Simulation summary

We ran EAM (force field) on Au3Ag4 (No. 71) (+2.4% uniaxial strain along [010]) and found that its cell volume per atom is 17 Å3/atom.

We ran revTPSS on InAl3As2Sb2 (R3m) and found that its cell volume per atom is 28 Å3/atom.

We ran SOGGA on GaAl2BN4 (I-4) (-2% biaxial strain in the (001) plane) and found that its cell volume per atom is 9 Å3/atom.

We ran r2SCAN meta-GGA on SrSnTe2 (No. 8) and found that its cell volume per atom is 36 Å3/atom.

We ran DFT (PBEsol) on BaAu2InS4 (No. 23) and found that its cell volume per atom is 23 Å3/atom.

When CsK4CuO2Se (No. 123) (+0.75% uniaxial strain along [001]) is calculated with MACE-MPA-0 (machine-learned potential), the cell volume per atom is 30 Å3/atom.

We ran HSE06 hybrid DFT on Sr2Ag3 (No. 71) (remark: doubtful: it relaxed to a cell whose proportions differ from the given one's by over 8%) and found that its cell volume per atom is 28 Å3/atom.

We ran PET-MAD-S 1.6+D3(BJ) (machine-learned potential) on Cs3AuCl2 (No. 139) and found that its cell volume per atom is 43 Å3/atom.

We ran r2SCAN meta-GGA on Pt2CuGa (Pmmm) and found that its cell volume per atom is 14 Å3/atom.

When ZnWF6 (No. 148) is calculated with MACE-MPA-0 (machine-learned potential), the cell volume per atom is 15 Å3/atom.

When YSc3In2N6 (P3m1) (+3% biaxial strain in the (10-10) plane) is calculated with PET-OMat-S (machine-learned potential), the cell volume per atom is 13 Å3/atom.

When InGa2Al3P6 (No. 115) (at 1 GPa) is calculated with r2SCAN meta-GGA, the cell volume per atom is 21 Å3/atom.

When ZnMoN2 (No. 194) (+1.5% biaxial strain in the (10-10) plane) is calculated with DFT (PBEsol), the cell volume per atom is 10 Å3/atom.

We ran GFN1-xTB (tight binding) on ordered Sn0.875Si0.125 (No. 160) (+1.5% biaxial strain in the (11-20) plane) and found that its cell volume per atom is 33 Å3/atom.

When Zn2Cd4SeTe5 (No. 156) (+3% biaxial strain in the (0001) plane) is calculated with CHGNet 0.3.0 (machine-learned potential), the cell volume per atom is 33 Å3/atom.

We ran PET-OMat-S+D3(BJ) (machine-learned potential) on ZnTeO4 (P2/c) (at 8 GPa) and found that its cell volume per atom is 11 Å3/atom.